rhombohedral ordered Mg$_{0.2}$Zn$_{0.8}$S (R3m)
functional: PBE
electron effective mass: 0.18 mₑ

hexagonal WS$_{2}$ (tungsten disulfide) (P6$_{3}$/mmc)
functional: MS2
electron effective mass: 0.51 mₑ

tetragonal NaKHCl (I-4m2)
functional: PBE
electron effective mass: 0.82 mₑ

Hf2ZrTiS8 (C2/m)
functional: PBE+D3(BJ)
electron effective mass: 0.62 mₑ

monoclinic MgGeO$_{3}$ (magnesium metagermanate) (C2/m)
functional: PBEsol
electron effective mass: 0.31 mₑ

β-GaSe (P63/mmc), sheet, 3 layers
functional: GLLB-SC
electron effective mass: 0.15 mₑ

triclinic Si$_{2}$GeN$_{4}$ (P1)
functional: PBE
electron effective mass: 0.48 mₑ

monoclinic ordered W$_{0.5}$Mo$_{0.5}$SSe (Cm), isolated sheet, 2 layers
functional: SCAN
electron effective mass: 0.40 mₑ

tetragonal ordered InP$_{0.75}$Sb$_{0.25}$ (I-42m)
functional: PBE
remark: doubtful: the gap is so narrow that the bands may be inverted
electron effective mass: 0.02 mₑ

monoclinic ordered BiSbSe$_{0.5}$S$_{0.5}$Te$_{2}$ (Cm)
functional: GLLB-SC
electron effective mass: 0.17 mₑ

orthorhombic MgV$_{2}$O$_{6}$ (magnesium metavanadate) (Amm2)
functional: PBE+U
remark: doubtful
electron effective mass: 2.23 mₑ

AlScSe3 (P3m1)
functional: r²SCAN+D3(BJ)
electron effective mass: 0.59 mₑ